1. reduced-density amorphous InGaZnO4 (ρ = 5.53 g cm⁻³), In atom (bonded to 5 O; 3.96 Å from the defect) at an O vacancy holding one H (charge +1; as H on metal; the missing O was bonded to 1 In and 2 Zn; nearest metals Zn at 1.5 Å, Zn at 1.6 Å, In at 2.5 Å, Ga at 2.9 Å and Zn at 3.4 Å): LAK on r2SCAN geometries (remark: such values missed their lab check, which had only other elements; a learned potential made the glass) C_Q(¹¹⁵In) 198 MHz